bare β-Si3N4 (0001) surface, C atom (bonded to H and 2 C, and to Si of the surface) of intact adsorbed Pt(MeCp)Me3, adsorption density 0.67 nm⁻²; r2SCAN on r2SCAN+rVV10 geometries (remark: the surface is metastable, as it has a lower form; partly dissociated, with a bond stretched by over 18%; at best metastable, as a reacted form is lower); Bader charge on C in the ground state: -0.60 e; q_Bader(C) with the core hole (hole charge included): -1.42 e; Bader electron gain ΔN of the adsorbate in response to core ionization (overestimates the transferred charge): 0.23
m-HfO2, complex formed by a La-for-Hf substitution and a W-for-Hf substitution, charge 0, spin 1/2, about C1 symmetry, nucleus: O with 3 Hf at 2.09 to 2.39 Å, 1 W at 2.17 Å and 1 O at 2.32 Å, 2.17 Å from the atom with the most spin; HSE06 (remark: the sign means little, as η is near 1); oxygen-17 quadrupole coupling constant (QCC): -2.47 MHz; quadrupolar asymmetry parameter η_Q: 0.90
clean Mo(100) surface after addition of 10.1 Cl/nm², recoil ejection of Cl from the surface, PKA: outermost Cl with 2 Cl–Mo bonds to the surface, direction: outward normal, cell: 0.79 nm², temperature: 0 K; r2SCAN molecular dynamics (remark: this method missed its lab check on differences between elements' cohesive energies; the fragment may still share charge with the slab where its flight was stopped; from the kinematics of one elastic head-on hit from behind, so not a sputtering threshold); minimum He ion energy needed to transfer the threshold recoil energy: 10.4 eV; minimum Ne ion energy needed to transfer the threshold recoil energy: 4.10 eV; minimum Ar ion energy needed to transfer the threshold recoil energy: 3.81 eV; minimum Kr ion energy needed to transfer the threshold recoil energy: 4.54 eV; minimum Xe ion energy needed to transfer the threshold recoil energy: 5.66 eV; minimum electron kinetic energy needed to reach the recoil threshold: 58.0 keV
quartz (SiO2) (P3_221), Os-for-Si substitution, charge -1, spin 3/2, about C2 symmetry, nucleus: O with 2 Si at 1.61 to 1.63 Å, 3.47 Å from the atom with the most spin, mean of 2 alike; HSE06; smallest-magnitude principal value of the ¹⁷O hyperfine tensor: 0.22 MHz; intermediate-magnitude principal value of the ¹⁷O hyperfine tensor: 0.82 MHz; ¹⁷O HFC principal value A_ii (greatest in magnitude): 0.87 MHz; A_iso^core(¹⁷O): 0.01 MHz
aqueous cleavage of the Si-O bond of Si(OH)3-OH by water (helped by acetic acid), extra explicit waters: 3, etchant: 1 M, mechanism: associative; LC-ωPBE-D3(BJ)/SMD//B3LYP-D4 (remark: this method missed its lab check; the change with temperature is unreliable); per-bond log10 TST rate (rate in s⁻¹) for 1 M etchant at T = 80 °C: 1.4
reaction SiH2I2* → SiH2I* + I* on Si-terminated tetragonal MoSi2(112) precovered with 3.6 (Cp) per nm², 1.65 nm² surface supercell; harmonic transition-state theory on RPBE//rev-vdW-DF2 (remark: the layer rearranges into a higher form than its reference, and a lower one may exist; the search may have missed a lower arrangement of the layer); lg(k_rev/s⁻¹) at 300 °C, site-normalised, unit coverages: 6.2; log10(s_r) at 300 °C, with s_r the reactive sticking coefficient without blocking by the layer: -24.5
ZnO, B-for-O substitution, charge state +3, off-site B (interstitial–vacancy-like), free-carrier scattering neglected, defect concentration 1×10²⁰ cm⁻³; HSE06 (partly with r2SCAN force constants) + T-matrix and Boltzmann transport (remark: the same calculation in r2SCAN missed its lab check on dopants that give free carriers; from a small supercell, whose images affect the defect strongly; the force constants are rough); average phonon-defect scattering rate at 1.5 THz due to the mass difference only: 0.0043 ns⁻¹; average phonon-defect scattering rate at 2 THz due to the mass difference only: 0.013 ns⁻¹; average phonon-defect scattering rate at 3 THz due to the mass difference only: 0.094 ns⁻¹; average phonon-defect scattering rate at 4 THz due to the mass difference only: 0.10 ns⁻¹
bare tetragonal SrTiO3(001), SrO-ended, ordered monolayer of the phosphonic acid C18H39O3P (R-PO(OH)2 → RPO3H* + H*, R = octadecyl, H* on a surface anion); optB88-vdW on rev-vdW-DF2 geometries (remark: not checked against measurements; a small difference, which magnifies errors; at one density or more, protons moved, so the layer isn't quite the equation's product; at one density or more, includes a rearrangement of the surface); reaction energy per additional molecule as coverage goes from 2.20 to 3.30 nm⁻² (negative if favourable): -5.4 eV; reaction energy per additional molecule as coverage goes from 3.30 to 4.95 nm⁻² (negative if favourable): -4.2 eV